Calculated properties

triclinic Sr5Bi3O12 [P-1]
functional: r2SCAN
contrast of the reflectance between polarisations at 633 nm: 7 points
mean ε2 of the transitions between bands from 800 to 2500 nm: 0.6
mean absorption of a small sphere in water from 700 to 1350 nm: 2.34 μm² per μm³
mean absorption of a small sphere in water from 400 to 700 nm: 7.2 μm² per μm³

cubic ZnGa5O8 [F-43m]
functional: r2SCAN
contrast of the reflectance between polarisations at 633 nm: 0 points
redness a* less yellowness b*: 35.7

CaBi3O6 [R-3]
functional: r2SCAN
contrast of the reflectance between polarisations at 633 nm: 6 points

monoclinic La4B2N5 [C2/m]
functional: r2SCAN
contrast of the reflectance between polarisations at 633 nm: 9 points

Li2Ti3O6 [Fddd]
functional: r2SCAN
contrast of the reflectance between polarisations at 633 nm: 0 points
mean ε2 of the transitions between bands from 800 to 2500 nm: 6.1
mean absorption of a small sphere in water from 700 to 1350 nm: 32.69 μm² per μm³
mean absorption of a small sphere in water from 400 to 700 nm: 3.9 μm² per μm³

orthorhombic Sr2BiO4 [Pbam]
functional: r2SCAN
contrast of the reflectance between polarisations at 633 nm: 5 points
mean ε2 of the transitions between bands from 800 to 2500 nm: 0.0
mean absorption of a small sphere in water from 700 to 1350 nm: 1.48 μm² per μm³
mean absorption of a small sphere in water from 400 to 700 nm: 5.4 μm² per μm³

orthorhombic KBa4O5 [Immm]
functional: r2SCAN+rVV10
contrast of the reflectance between polarisations at 633 nm: 60 points

tetragonal Ba4SnSb [I41/amd]
functional: r2SCAN
contrast of the reflectance between polarisations at 633 nm: 1 points
redness a* less yellowness b*: 8.1

Cu7Zn9 [Pm-3m]
functional: r2SCAN
contrast of the reflectance between polarisations at 633 nm: 0 points
redness a* less yellowness b*: 33.6

CuZr4S8 [P3m1]
functional: r2SCAN
contrast of the reflectance between polarisations at 633 nm: 5 points
mean ε2 of the transitions between bands from 800 to 2500 nm: 0.2
mean absorption of a small sphere in water from 700 to 1350 nm: 0.58 μm² per μm³
mean absorption of a small sphere in water from 400 to 700 nm: 10.6 μm² per μm³

monoclinic ScHf2N3 [C2/m]
functional: r2SCAN+rVV10
contrast of the reflectance between polarisations at 633 nm: 1 points

cubic MgHf3N4 [Pm-3m]
functional: r2SCAN
contrast of the reflectance between polarisations at 633 nm: 0 points
mean ε2 of the transitions between bands from 800 to 2500 nm: 0.4
mean absorption of a small sphere in water from 700 to 1350 nm: 4.8 μm² per μm³
mean absorption of a small sphere in water from 400 to 700 nm: 48.4 μm² per μm³

hexagonal Ba3CrSe5 [P63/mcm]
functional: r2SCAN
contrast of the reflectance between polarisations at 633 nm: 1 points
mean ε2 of the transitions between bands from 800 to 2500 nm: 1.0
mean absorption of a small sphere in water from 700 to 1350 nm: 8.5 μm² per μm³
mean absorption of a small sphere in water from 400 to 700 nm: 8.0 μm² per μm³

Li4ReO5 [I4/m]
functional: r2SCAN
contrast of the reflectance between polarisations at 633 nm: 16 points
mean ε2 of the transitions between bands from 800 to 2500 nm: 0.9
mean absorption of a small sphere in water from 700 to 1350 nm: 14.1 μm² per μm³
mean absorption of a small sphere in water from 400 to 700 nm: 1.1 μm² per μm³

orthorhombic MgZr2N3 [Pnma]
functional: r2SCAN
contrast of the reflectance between polarisations at 633 nm: 55 points
mean ε2 of the transitions between bands from 800 to 2500 nm: 7.9
mean absorption of a small sphere in water from 700 to 1350 nm: 18.7 μm² per μm³
mean absorption of a small sphere in water from 400 to 700 nm: 20.1 μm² per μm³

tetragonal LiSn4Se5 [I4/m]
functional: r2SCAN+rVV10
contrast of the reflectance between polarisations at 633 nm: 5 points

Sc2ZrN3 [C2/m]
functional: r2SCAN
contrast of the reflectance between polarisations at 633 nm: 8 points
mean ε2 of the transitions between bands from 800 to 2500 nm: 0.3
mean absorption of a small sphere in water from 700 to 1350 nm: 33.8 μm² per μm³
mean absorption of a small sphere in water from 400 to 700 nm: 11.2 μm² per μm³

tetragonal KSrNb2O6 [P4/mmm]
functional: r2SCAN+rVV10
contrast of the reflectance between polarisations at 633 nm: 1 points

monoclinic NbMoS4 [Pm]
functional: r2SCAN
contrast of the reflectance between polarisations at 633 nm: 13 points

tetragonal Sn4Se4I [I4/m]
functional: r2SCAN+rVV10
contrast of the reflectance between polarisations at 633 nm: 11 points

trigonal Ti2NbO6 [P-31m]
functional: r2SCAN
contrast of the reflectance between polarisations at 633 nm: 1 points
mean ε2 of the transitions between bands from 800 to 2500 nm: 7.2
mean absorption of a small sphere in water from 700 to 1350 nm: 14.8 μm² per μm³
mean absorption of a small sphere in water from 400 to 700 nm: 0.6 μm² per μm³

MgHf2N3 [Pnma]
functional: r2SCAN
contrast of the reflectance between polarisations at 633 nm: 57 points

monoclinic Y3S4 [C2/m]
functional: r2SCAN+rVV10
contrast of the reflectance between polarisations at 633 nm: 8 points
mean ε2 of the transitions between bands from 800 to 2500 nm: 6.0
mean absorption of a small sphere in water from 700 to 1350 nm: 26.8 μm² per μm³
mean absorption of a small sphere in water from 400 to 700 nm: 3.4 μm² per μm³

cubic NaSrB12 [Fm-3m]
functional: r2SCAN
contrast of the reflectance between polarisations at 633 nm: 0 points
mean ε2 of the transitions between bands from 800 to 2500 nm: 5.3
mean absorption of a small sphere in water from 700 to 1350 nm: 29.5 μm² per μm³
mean absorption of a small sphere in water from 400 to 700 nm: 2.5 μm² per μm³